Formula & Symmetry & Theory & Remark & Magnetization M [Bohr magnetons per atom] \\
\hline
Cs$_{2}$GeSe$_{3}$ & C2/m, No. 12 & r2SCAN+rVV10 & - & 0.0 \\
MnPt5Ge & P4/mmm & DFT (r2SCAN) & - & 0.6 \\
Sr$_{3}$TeO$_{6}$ & P2$_{1}$/c, No. 14 & r2SCAN+rVV10 & - & 0.0 \\
Lu$_{24}$Cu$_{7}$NbO$_{48}$ & P1, No. 1 & r2SCAN+U & the magnetic order is undecided & 0.0 \\
CaRh4P3 & P4/mmm & DFT (r2SCAN) & - & 0.0 \\
Y$_{4}$ZnSi$_{3}$ & Pmm2, No. 25 & DFT (r2SCAN) & the magnetic order is undecided & 0.0 \\
InHf$_{3}$N$_{2}$ & P6$_{3}$/mmc, No. 194 & DFT (LDA) & - & 0.0 \\
Co$_{2}$AlGe & Fm-3m, No. 225 & DFT (r2SCAN) & - & 0.3 \\
Bi$_{8}$MnIr$_{7}$O$_{32}$ & P1, No. 1 & r2SCANh & the magnetic order is undecided & 0.0 \\
Ca35TaN12Te18 & P1 & r2SCAN+rVV10 & the magnetic order is undecided & 0.0 \\
RhIr$_{3}$ & P-6m2, No. 187 & DFT (r2SCAN) & - & 0.0 \\
BaLaO & P4/nmm, No. 129 & DFT-PBEsol & - & 0.0 \\
NaSn$_{2}$Te$_{3}$ & C2/m, No. 12 & r2SCAN+rVV10 & - & 0.0 \\
Ca2FeO4 & Cmce & r2SCAN+U & the magnetic order is undecided & 0.6 \\
SrPbBi$_{2}$TiNb$_{2}$O$_{12}$ & I4mm, No. 107 & r2SCAN+rVV10 & - & 0.0 \\
CaEu$_{4}$O$_{5}$ & I4/m, No. 87 & DFT (r2SCAN) & - & 2.8 \\
Ta2Nb2Pd & Fmmm & DFT (r2SCAN) & - & 0.0 \\
Fe$_{15}$Pt$_{40}$As & P1, No. 1 & DFT (r2SCAN) & - & 1.1 \\
Ta2Se & P4/nmm & DFT (r2SCAN) & - & 0.0 \\
ErAlGeO5 & Pbam & hybrid DFT (HSE06) & 4f moments left out & 0.0 \\
Mn$_{5}$B$_{6}$ & Cmmm, No. 65 & DFT-PBEsol & - & 0.5 \\
MgZnGa & Pnma, No. 62 & DFT (r2SCAN) & - & 0.0 \\
Zn$_{16}$Se$_{15}$S & Cm, No. 8 & r2SCANh & - & 0.0 \\
Li$_{2}$Sc$_{3}$Pt$_{3}$ & P6$_{3}$/mcm, No. 193 & DFT (r2SCAN) & - & 0.0 \\
Co$_{5}$Ru$_{11}$ & P4/mmm, No. 123 & DFT (r2SCAN) & the magnetic order is undecided & 0.1 \\
Cs2ZrTe3O12 & R-3m & r2SCAN+rVV10 & - & 0.0 \\
Ga$_{16}$Ge$_{8}$OS$_{7}$ & I-4, No. 82 & r2SCANh & - & 0.0 \\
Sc$_{4}$SeS$_{4}$ & Cm, No. 8 & r2SCAN+rVV10 & - & 0.0 \\
LiMoSbO$_{6}$ & Pna2$_{1}$, No. 33 & DFT (r2SCAN) & - & 0.0 \\
Na$_{2}$AgAs$_{2}$ & C2/m, No. 12 & DFT (r2SCAN) & - & 0.0 \\
sulvanite-type Cu3VTe4 & P-43m & r2SCAN+rVV10 & - & 0.0 \\
Mg$_{7}$Pd$_{2}$Ga$_{2}$ & C2/m, No. 12 & DFT (r2SCAN) & - & 0.0 \\